Calculated properties

HSE06 gives a Ca dopant on a Hf site paired with a N dopant on an O site in baddeleyite-type hafnium oxide (charge +2, spin 1/2, on the O site with 3 Hf at a mean 2.08 Å, about C1 symmetry, nucleus: Hf with 6 O at 2.01 to 2.24 Å, 3.14 Å from the atom with the most spin) a net spin within the atom's Voronoi cell of 0.009 electrons, a s contribution to the site's PAW-sphere spin magnetisation of 0.001 electrons, a p-projected spin magnetization within the atom's PAW sphere of 0.001 electrons and a d-orbital spin population in the atom's PAW sphere of 0.008 electrons.
HSE06 predicts that a B dopant on a Si site paired with a Si vacancy in 3C-silicon carbide [F-43m] (3C polytype, charge -1, spin 1, about Cs symmetry, nucleus: Si with 4 C at 1.84 to 1.90 Å, 1.84 Å from the atom with the most spin) (remark: the ground state is unsure; may be spin-contaminated) has a net spin within the atom's Voronoi cell of 0.009 electrons, a s contribution to the site's PAW-sphere spin magnetisation of -0.003 electrons, a p-projected spin magnetization within the atom's PAW sphere of -0.008 electrons and a d-orbital spin population in the atom's PAW sphere of 0.011 electrons.